Crystal & System & Functional & Remark & Result \\
\hline
one Rh adatom on unsupported monolayer 1H-MoS2 with both S sites of one vertical column occupied by O & - & RPBE on r2SCAN+rVV10 geometries & the same calculation in r2SCAN+rVV10 missed its lab check & relative energy of the permeation transition state (reference: isolated atom) 1.52 eV; saddle-point energy for permeation through the sheet, relative to an adatom on the pristine sheet 3.88 eV \\
SiO2 on InGaZnO4 (both amorphous) & In atom (bonded to 4 O at 2.03 to 2.49 Å and 1 N at 2.09 Å; bonded to the added N; at the interface) at an O vacancy with added N (charge -1; 0.9 Å into the amorphous InGaZnO4 from the interface) in a stack & HSE06 ΔSCF & atoms' shifts narrowly missed their lab check; one small model of the interface & In 3d chemical shift from the average binding energy in the bulk-like region of the amorphous InGaZnO4 in the absence of the defect -0.88 eV \\
In-Ga-Zn oxide (amorphous, 4:2:3 metal atomic ratio) & In atom (with a share of the trapped electrons; neighbours O at 2.08, 2.20, 2.34 and 2.37 Å; nearest metal In at 2.94 Å; 1.63 Å from the defect) at an O vacancy (charge 0; the missing O was bonded to 3 In; nearest metals In at 1.6 Å, In at 2.0 Å, In at 2.2 Å, Ga at 3.0 Å and Zn at 3.2 Å) & r2SCAN ΔSCF & not checked against measurements; a learned potential made the glass & In 3d chemical shift in binding energy, referenced to the average of all In sites in the defect-free film -0.40 eV \\
reaction of the HF2⁻ anion with In(OH)2(H2O)–NHIn(OH)2(H2O) (model compound for InN) that cleaves the In–N linkage in water & with 3 extra explicit water molecules and 1 M etchant, route where the new group first attaches to the metal & ωB97M-V/C-PCM//B3LYP-D4 & this method missed its lab check; the metal has fewer neighbors than in many solids, so may react far more easily than its film; the metal may hold too few waters; ωB97M-V's barriers on metals are below measured ones; forms with a further bridge, which can be much lower, were left out & activation free energy at 25 °C (largest rise from the reactants or any earlier minimum) 77.7 kJ mol⁻¹; log10 of the per-bond transition state theory rate in s⁻¹ at 25 °C in 1 M etchant -0.8 \\
m-zirconia & vacancy-mediated Ti diffusion on the Zr sublattice, path: the lowest for long-range travel along one line, charge -4 & DFT (r2SCAN) & not checked against measurements & migration barrier E_m 2.30 eV \\
gas-phase dissociative electron attachment e⁻ + SiCpMe3 → SiMe3⁻ + Cp & - & B2GP-PLYP-D3(BJ)//ωB97X-D3(BJ) & not checked against measurements & thermodynamic threshold (T = 0 K) 2.48 eV \\
initially unpassivated aluminum (110) surface with sulfur adsorbed to an areal density of 4.4 atoms/nm² & cell area 0.90 nm² & r2SCAN+rVV10 & a rebuilt layer, which a real surface needn't reach & Q_Bader (mean) of added S bound to 4 Al -1.66 e; mean bonded S-Al interatomic distance, added S attached to 4 Al 2.495 angstrom \\
θ-alumina & N replacing O (N(O)), most stable configuration of each charge state & hybrid DFT (HSE06) & the supercell may bias an open shell's anisotropy; not checked against measurements & strain derivative of the formation energy in charge state 0 under tensile biaxial strain in the (001) plane -84 meV/%; formation energy change per unit tensile strain under [100] uniaxial stress, defect charge 0 -28 meV/% \\